Calculated properties

Crystal, Symmetry, Functional, D(E) averaged from about 0.4 eV below to about 0.4 eV above E_F [states/eV per atom], ΔE_mix vs. P3m1 InSnSb and P3m1 InSnBi [meV atom⁻¹]
BiSn4In4Sb3, P3m1, r2SCAN meta-GGA, 0.383, 2.014